Calculated properties

Within DFT-r2SCAN, the (116) face of Ca₂Pt₇InP₃ in I4̄m2 (remark: on (116)) is found to have an energy barrier for dissociating gaseous O₂ on the surface (r²SCAN) of 0.00 eV.